Simulation summary

| Crystal | Space group | System | Functional | Remark | Result |
|---|---|---|---|---|---|
| bare RuAl(110) surface | - | Cl atom (in Cl4Mo; bonded to Mo, and to Al of the surface) of reacted MoCl5 (split into Cl4Mo (on Al and Ru) and Cl (on Al and Ru)), adsorbate coverage of 1.00 per nm² | r2SCAN on r2SCAN+rVV10 geometries | other products may be lower | Bader atomic charge q(Cl) in the electronic ground state -0.67 e; Cl Bader charge (core-hole state, incl. hole charge) -0.08 e; screening electrons gained by the adsorbate with the core hole (Bader count, which overstates charge transfer) 0.59 |
| the reaction cyclo[CCCH2CH2CCCH2CH]* → cyclo[CCCH2CH2CCCHCH]* + H* on Ru(0001) | - | - | rev-vdW-DF2 | - | r(C···H) of the scissile bond in the transition structure 1.51 Å; magnitude of the imaginary frequency at the transition state in the rigid-slab approximation 907 cm^-1; Bader charge on the adsorbate in the transition state (net) -1.18 e; ZPVE correction to the forward barrier height -0.18 eV |
| SiO2 with an amorphous structure | - | one triplet O2 molecule, at one cell's bottleneck, in a ring of 9 Si and 9 O atoms, centred 2.25 Å from the nearest atom of the undisturbed glass, closest contact O to O 2.56 Å, at the transition state | r2SCAN+rVV10 | a learned potential made the glass; the search can miss sites where the gas takes an electron or reacts | highest harmonic vibrational wavenumber of the guest in the rigid glass 1630 cm^-1; 2nd highest harmonic eigenfrequency of the guest with the glass immobilised 280 cm^-1; 3rd highest harmonic frequency from the guest-only partial Hessian 270 cm^-1; 4th highest harmonic frequency of the guest (host atoms fixed) 150 cm^-1; 5th highest harmonic frequency of the guest (host atoms fixed) 130 cm^-1 |
| elemental silicon (Si) | - | pair made of a substitutional germanium dopant and an interstitial nitrogen atom (Ge_{Si}–N_{i}), charge state 0, total spin 1/2, point group approx. Cs | PBEsol on HSE06 geometries | - | spin population summed over all Ge atoms 0.00 electrons; spin population summed over all N atoms 0.01 electrons; spin population summed over all Si atoms 0.98 electrons |
| amorphous In-Ga-Zn oxide (In:Ga:Zn = 1:1:4) | - | O atom (neighbours Zn at 1.92 Å (which has 4 O), Zn at 1.97 Å (4 O), In at 2.09 Å (4 O), In at 2.34 Å (6 O); 2.88 Å from the defect) at an O vacancy holding one H (charge +1; as H on metal; the missing O was bonded to 1 In, 1 Ga and 2 Zn; nearest metals Ga at 1.9 Å, Zn at 2.0 Å, In at 2.5 Å, Zn at 2.6 Å and Zn at 3.3 Å) | LAK ΔSCF on r2SCAN geometries | not checked against measurements; a learned potential made the glass; without the cell's charged background, about 0.2 eV higher per unit of positive charge | core-electron binding energy shift ΔCEBE of O 1s from the O mean in the defect-free film 0.20 eV |
| amorphous phase of In-Ga-Zn-O with 5:1:6 cation stoichiometry | - | O atom (neighbours Ga at 1.88 Å (which has 4 O), Zn at 1.95 Å (3 O), Zn at 2.10 Å (5 O), In at 2.14 Å (5 O); 2.62 Å from the defect) at an O vacancy (charge +1; the missing O was bonded to 1 In, 1 Ga and 2 Zn; nearest metals Zn at 1.8 Å, Zn at 1.8 Å, In at 2.6 Å, Ga at 2.9 Å and Zn at 3.5 Å) | r2SCAN | a learned potential made the glass; it may ionize in a larger cell; this form is never the stable one in HSE06 | local s spin magnetization inside the PAW sphere 0.006 electrons; spin-up minus spin-down p occupancy of the atom's PAW sphere 0.037 electrons |
| corundum (aluminum(III) oxide) | - | pair made of an interstitial hydrogen atom and a native oxygen interstitial (H_{i}–O_{i}), q = -1 | r2SCAN | such values missed their lab check, which had only other elements | initial-state shift in Al 2p core-electron binding energy (ΔCEBE) from its perfect-crystal value, for a single atom 3.4 Å from the defect center -0.30 eV; initial-state shift in Al 2p core-electron binding energy (ΔCEBE) from its perfect-crystal value, for a single atom 5.2 Å from the defect center -0.74 eV |
| amorphous InGaZnO4 of low density (5.24 g/cm³) | - | Ga atom (bonded to 4 O; 3.42 Å from the defect) at interstitial H (charge -1; as H on metal; nearest metals Ga at 1.6 Å, In at 2.7 Å, Ga at 2.7 Å, Ga at 2.9 Å and Zn at 2.9 Å) | HSE06 on r2SCAN geometries | such values missed their lab check; a learned potential made the glass; usually not the lowest form at this charge | ⁷¹Ga NMR quadrupolar coupling parameter C_Q -7.9 MHz |
| gaseous MnCl(CO) | - | name: carbonylchloromanganese | ωB97M-V//ωB97X-D3(BJ) | not checked against measurements; spin-contaminated | vertical first electron affinity 1.20 eV |
| CCHCHCC adsorbate on Mo(111) | - | - | rev-vdW-DF2 | this method missed its lab check | formation energy referenced to gas-phase CH4 and H2 4.21 eV |
| H at an interstitial site in a-Ga2O3 | - | - | DD-PBE0 | a learned potential made the glass; not checked against measurements | SD over samples of ε(+1/-1) (most stable site for each charge, hydride only at q = -1) 0.18 eV; sample-to-sample standard deviation of the +1/-1 charge-state transition level, between the ground-state sites of each charge 0.15 eV |
| AlLa3 | Pm-3m, no. 221 | r2SCAN lattice parameters and atomic positions | r2SCAN | the lattice has imaginary phonons at 295 K in one or more functionals | ballistic conductance per unit area across the (001) plane 0.629 ×10¹⁵ S/m²; ballistic conductance per unit area across the (110) plane 0.650 ×10¹⁵ S/m²; ballistic conductance per unit area across the (111) plane 0.663 ×10¹⁵ S/m² |